Simulation summary

Within r²SCAN+SOC, substitutional W on the Nb site (site 1 of 3) in ordered Ta0.5Nb0.5P (Cm) (substitution level 1/9) is found to have a density of states within about 0.4 eV of the Fermi level of 0.204 states/eV per atom.
Sc2SeTe2 (P-6m2) was studied in PBE (remark: doubtful), where its density of states within about 0.4 eV of the Fermi level equals 0.120 states/eV per atom.
Substitutional Ga on the Mn site in cubic perovskite RbMnF3 (substitution level 1/8) was studied in LDA, where its lattice constant a equals 4.149 Å, its mean distance from the doped site to its 6 nearest neighbours equals 2.160 Å and its change in volume per atom equals 0.785 %.
Within PET-OMat-S (machine-learned potential), BaHfTe3 (Pnma) is found to have an energy of formation of -1.2 eV per atom.
a (001)-oriented TiN surface (film thickness 4.2 Å) was studied in PBE, where its surface energy equals 1.3 J/m².
Within PBE, the (11-20) surface of AgCuAl2 (R3m) (5.8 Å film) is found to have a work function of 4.2 eV.
Within PBEsol, the (10-10) surface of IrCo3Ni2 (P-3m1) (4.4 Å film) is found to have a mean distance to the nearest neighbour of 2.362 Å, a distance between the film's outermost nuclei of 3.276 Å and a shortest distance between two atoms of 2.315 Å.
A neutral Cu interstitial defect in ordered Si0.5Ge0.5 (P3m1) (32-atom simulation cell, Ge-rich chemical potentials) was studied in MS2 (remark: doubtful: it includes the strain energy of another functional's geometry), where its defect formation energy equals 1.9 eV.